crystal	symmetry	case	functional	remark	result
the reaction BH3* → BH2* + H* on Ir(111)	-	-	RPBE//rev-vdW-DF2	not checked against measurements	reaction energy E_rxn, non-interacting separate adsorbates 0.03 eV
amorphous InGaZnO_x (In/Ga/Zn molar ratio 5/1/6)	-	O atom (bonded to 4 In; 2.54 Å from the defect) at interstitial H (charge -1; as H on metal; nearest metals In at 1.9 Å, In at 1.9 Å, In at 2.8 Å, Zn at 3.0 Å and Zn at 3.2 Å)	HSE06 on r2SCAN geometries	such values missed their lab check; a learned potential made the glass; usually not the lowest form at this charge	C_Q(¹⁷O) -2.73 MHz
In-Zn-O in the amorphous phase (In:Zn at. ratio 1:3)	-	O atom (bonded to 4 Zn; 3.42 Å from the defect) at interstitial H (charge -1; as H on metal; nearest metals Zn at 1.6 Å, Zn at 1.9 Å, In at 2.7 Å, Zn at 2.9 Å and Zn at 2.9 Å)	r²SCAN	not checked against measurements; a learned potential made the glass; usually not the lowest form at this charge; includes a lasting rearrangement of the glass; without the cell's charged background, about 0.2 eV higher per unit of positive charge; with the core hole its sign may differ	O 1s BE shift (initial state only) vs. mean O BE of the defect-free film 0.45 eV; ΔEB(O 1s, initial state) with respect to the same site in the defect-free cell -0.04 eV
the gas-phase dissociation GaOF → GaF + O	-	-	B2GP-PLYP-D3(BJ)//ωB97X-D3(BJ)	not checked against measurements	bond dissociation energy (BDE) at 0 K 2.89 eV
AlMe2(OiPr) adsorbed on Si(110), with one H on each top Si atom	-	coverage 0.80 per nm², intact	r2SCAN+rVV10	-	shortest bond from adsorbate Al to surface H 2.21 Å
bare Cu(111)	-	O atom (bonded to 3 Cu of the surface) of reacted N2O (split into N2 (on Cu) and O (on Cu)), coverage 1.14 per nm²	r2SCAN ΔSCF on r2SCAN+rVV10 geometries	other products may be lower	O 1s core-level binding energy (CLBE, Fermi-level reference, aligned to one measured peak) 528.71 eV
the gas-phase dissociation InF3(OMe2) → InF2(OMe2) + F	-	-	B2GP-PLYP-D3(BJ)//ωB97X-D3(BJ)	not checked against measurements	bond dissociation energy (BDE) at 0 K 4.69 eV
neutral O atom interacting with a neutral Ge atom in vacuum	-	lowest electronic state found, spin-unrestricted	scalar-relativistic r2SCAN	-	Nα − Nβ at R = 0.15 Å 2; Nα − Nβ at R = 0.2 Å 2; Nα − Nβ at R = 0.25 Å 2; Nα − Nβ at R = 0.3 Å 0.00; Nα − Nβ at R = 0.35 Å 0.00; Nα − Nβ at R = 0.4 Å 0.00
Ge:Hf0.5Zr0.5O2 in the antipolar Pbca phase, 6.25 cation% Ge	-	clamped to the polar phase's (001) plane at +2% biaxial strain, in its own lowest orientation, one quasi-random Hf15Zr15Ge2O64 cell	r2SCAN+rVV10	-	cell volume per cation 33.82 Å^3; mean in-plane stress (tensile positive) 9.0 GPa
reaction Al(EtCp)Cl* → Al(EtCp)* + Cl* on Al-terminated RuAl(100)	-	-	harmonic transition-state theory on optB88-vdW//rev-vdW-DF2	the same calculation in rev-vdW-DF2 missed its lab check on barriers	lg(k_fwd/s⁻¹) at 200 °C 9.0; lg(k_fwd/s⁻¹) at 300 °C 9.7; lg(k_fwd/s⁻¹) at 400 °C 10.1
Hf3Si2	P4/mbm	-	r2SCAN+rVV10//rev-vdW-DF2	not checked against measurements	harmonic-level free energy change on formation from the elements at 200 °C -0.849 eV per atom; harmonic-level free energy change on formation from the elements at 300 °C -0.845 eV per atom; harmonic-level free energy change on formation from the elements at 400 °C -0.841 eV per atom
organosilicate glass (SiCOH) with CH3/Si = 2/3 (Si27C18O45H54 model)	-	reaction Si-CH3 + H2 → Si-H + CH4 of one molecule with one Si-CH3 bond, at one 1.83 Å bond picked as typical, with the attacked Si bonded to 3 O and 1 C, and the leaving C to 3 H and 1 Si at angles of 109°, 110° and 113° to the bond	r2SCAN on r2SCAN+rVV10 geometries	barely checked against measurements; the glass is a bond-switching model; other bonds change too; probably about 0.2 eV too low, to judge by coupled cluster on molecules	ΔE‡ (relative to the separated gas molecule and glass) 3.07 eV; E_act with respect to the molecule's most favorable state next to the bond 3.10 eV
the reaction HCHO* → HCO* + H* on Al-terminated Al3Ta(110)	-	-	rev-vdW-DF2	this method missed its lab check	transition-state energy relative to the adsorbed reactant 1.01 eV; ETS − E(gas-phase reactant) -0.61 eV
CH3C(O)2CHC(CH)O adsorbate on Ru(10-15)	-	-	rev-vdW-DF2	-	net adsorbate charge (Bader partitioning of the electron density) -1.77 e; work function shift on adsorption at 1 adsorbate per 1.35 nm² -0.07 eV; highest-frequency harmonic mode of the adsorbate 3039 cm⁻¹
a-Si3N4 with 4.3 NH2/nm² and 4.3 NH/nm²	-	reaction N-H* + Ru(dmpd)2 → N-Ru(dmpd)* + Hdmpd (Ru(dmpd)2 = bis(2,4-dimethylpentadienyl)ruthenium) at a full inhibitor layer of acetylacetone (enol) (bound by Hacac + NH2* → C5H7O2* + NH3; 3.4 per nm²), less one molecule per cell,, 1.16 nm² cell	r2SCAN+rVV10	not checked against measurements; its edge-sharing tetrahedra may be unusually reactive; one patch of a glass that a learned potential made; the slab has a lower form	ΔE_rxn (separated reactants → adsorbed products) 1.85 eV; ΔEr for non-interacting reactants going to non-interacting products 1.92 eV
cubic In2O3	-	substitutional Rh on the In site (Rh_In), in its lowest form at each charge	DD-r2SCAN	not checked against measurements	Ω_rel for q = +2 with EF at the valence-band maximum -4.0 Å^3; relaxation volume ΔV_rel of the +2 charge state, Fermi energy at the conduction band edge 7.4 Å^3
La + O dissociation channel of the isolated LaO molecule	-	-	B2GP-PLYP-D3(BJ)//ωB97X-D3(BJ)	not checked against measurements; includes a large, rough spin-orbit shift; spin-contaminated; an atom's spin-orbit lowering may be too small	bond dissociation energy (BDE) at 0 K 7.85 eV
gas-phase reaction GaBr3(py) → GaBr3 + pyridine	-	py: pyridine	a collision-limit estimate on PBE0-D3(BJ)	not checked against measurements	log₁₀ of the upper-bound high-pressure-limit rate coefficient in s⁻¹ at 200 °C 2.9; log₁₀ of the upper-bound high-pressure-limit rate coefficient in s⁻¹ at 300 °C 5.5; log₁₀ of the upper-bound high-pressure-limit rate coefficient in s⁻¹ at 400 °C 7.3
amorphous Al2O3 with 7.2 OH per 100 Å² of surface	-	reaction [C2H3O2]* + AlMe2(OiPr) → Me* + [C2H3O2]AlMe(OiPr)* (AlMe2(OiPr) = isopropoxodimethylaluminium) at a full inhibitor layer of acetic acid (bound by AcOH + OH* → C2H3O2* + H2O; 5.4 per nm²), 1.11 nm² cell	r2SCAN+rVV10	one patch of a glass that a learned potential made; the reference layer relaxed to a lower form; the slab has a lower form	shorter reacting Al-O distance at the transition state 2.06 Å; longer forming-or-breaking Al-O distance at the TS 3.44 Å; shorter reacting C-Al distance at the transition state 2.22 Å; longer forming-or-breaking C-Al distance at the TS 2.23 Å
O vacancy in the vicinity of the a-InGaZn4O7/a-Al2O3 interface	-	6.7 Å into the amorphous InGaZn4O7 from interface 2, at a site bonded to 1 Ga + 1 In + 1 Zn	HSE06	one site in one model; not converged with the cell's size; a lower structure may be missing; this method missed its lab check	U_eff = E(q+1) + E(q−1) − 2E(q) at q = +1 -0.53 eV
orthorhombic (Pca2_1) Hf0.5Zr0.5O2(111) ferroelectric capacitor with Ru(0001) electrodes at zero bias	-	6 cation planes thick, ordered alloy, hcp Ru strained to fit the film, abrupt single-domain model, polarization counted from cubic fluorite, polarized from bottom to top, with one O vacancy just under cation plane 2 from the bottom (by its place in the cubic fluorite), on a site that is fourfold in the bulk, one per 45 Å², neutral cell, planes counted from the interface that the polarization points away from	r2SCAN+rVV10	not checked against measurements	out-of-plane component of the cation–anion relative polar displacement for cation layer 1 -0.05 Å; out-of-plane component of the cation–anion relative polar displacement for cation layer 2 0.21 Å; out-of-plane component of the cation–anion relative polar displacement for cation layer 3 0.23 Å; out-of-plane component of the cation–anion relative polar displacement for cation layer 4 0.23 Å; out-of-plane component of the cation–anion relative polar displacement for cation layer 5 0.23 Å; out-of-plane component of the cation–anion relative polar displacement for cation layer 6 0.29 Å
low-density amorphous InGaZnO4 (4.75 g/cm³)	-	O atom (bonded to 4 Zn; 3.82 Å from the defect) at interstitial H (charge -1; as a hydroxyl; nearest metals Zn at 2.4 Å, In at 2.5 Å, Zn at 2.5 Å, Zn at 2.9 Å and Ga at 3.1 Å)	HSE06 on r2SCAN geometries	such values missed their lab check; a learned potential made the glass; metals trap two of the electrons, and in HSE06 such forms are almost never as stable as charge +1	C_Q(¹⁷O) 1.68 MHz
Zn-Ti co-doped wurtzite AlN with 16.7% Zn and 16.7% Ti on the cation sites	-	stress-free, one quasi-random Al32Zn8Ti8N48 cell	r2SCAN+rVV10	this method missed its lab check	electromechanical coupling coefficient k_t² 7.4 %
interstitial H in a non-crystalline In-Ga-Zn mixed oxide (In:Ga:Zn = 1:4:1 by moles of metal)	-	174-atom sample no. 7, Fermi level at the conduction band minimum, against ½H2	DD-PBE0	a learned potential made the glass; not checked against measurements; includes a lasting rearrangement of the glass	formation energy of the charge -1 defect at its most stable site as an OH group with two electrons trapped alongside -0.01 eV